Simulation summary

CuPd₆Ba₂P in R3̄m, rhombohedral, (112̄0) surface plane, 10.2 Å slab
functional: r2SCAN
mean distance to the nearest neighbour: 2.486 Å
distance between the film's outermost nuclei: 9.213 Å
shortest distance between two atoms: 2.260 Å

Au₄Lu in I4/m, tetragonal, (100) surface plane, 9.9 Å slab
functional: r2SCAN
mean distance to the nearest neighbour: 2.860 Å
distance between the film's outermost nuclei: 8.926 Å
shortest distance between two atoms: 2.802 Å

PtIr₂ in I4/mmm, tetragonal, (100) surface plane, 9.6 Å slab
functional: r2SCAN
mean distance to the nearest neighbour: 2.618 Å
distance between the film's outermost nuclei: 7.941 Å
shortest distance between two atoms: 2.578 Å

SnGa₂Pt₇ in I4/mmm, tetragonal, (100) surface plane, 6.1 Å slab
functional: r2SCAN
mean distance to the nearest neighbour: 2.560 Å
distance between the film's outermost nuclei: 4.361 Å
shortest distance between two atoms: 2.471 Å

W₂NiCoP₄ in P3̄m1, trigonal, (101̄0) surface plane, 8.6 Å slab
functional: r2SCAN
mean distance to the nearest neighbour: 2.283 Å
distance between the film's outermost nuclei: 7.802 Å
shortest distance between two atoms: 2.158 Å

AlCu₄Sc₅ in P4/mmm, tetragonal, (101) surface plane, 12.6 Å slab
functional: r2SCAN
mean distance to the nearest neighbour: 2.725 Å
distance between the film's outermost nuclei: 11.84 Å
shortest distance between two atoms: 2.525 Å

In5As2Sb3 in R-3m, (11-20) surface, 4.1 Å film
functional: PBEsol
mean distance to the nearest neighbour: 2.682 Å
distance between the film's outermost nuclei: 3.590 Å
shortest distance between two atoms: 2.587 Å

CuSr₂ in C2/m, monoclinic, (010) surface plane, 8.6 Å slab
functional: r2SCAN
mean distance to the nearest neighbour: 2.869 Å
distance between the film's outermost nuclei: 6.496 Å
shortest distance between two atoms: 2.388 Å

BiSeI in Pnma, orthorhombic, (010) surface plane, 6.3 Å slab
functional: r2SCAN
mean distance to the nearest neighbour: 2.782 Å
distance between the film's outermost nuclei: 4.447 Å
shortest distance between two atoms: 2.524 Å

ordered Cd₀.₂Zn₀.₈O in I4̄, tetragonal, (100) surface plane, 11.0 Å slab
functional: HSE06
mean distance to the nearest neighbour: 1.954 Å
distance between the film's outermost nuclei: 10.22 Å
shortest distance between two atoms: 1.869 Å

PtRh₄ in I4/m, tetragonal, (001) surface plane, 7.6 Å slab
functional: r2SCAN
mean distance to the nearest neighbour: 2.644 Å
distance between the film's outermost nuclei: 5.697 Å
shortest distance between two atoms: 2.634 Å

IrTi, thin film exposing the (010) face, ~8 Å thick ({110} of the parent tetragonal lattice), outermost Ir replaced by Co
functional: PBEsol
mean distance to the nearest neighbour: 2.527 Å
height between the outermost atoms: 6.159 Å
distance from a replaced site to the nearest atom of the rest of the film: 2.395 Å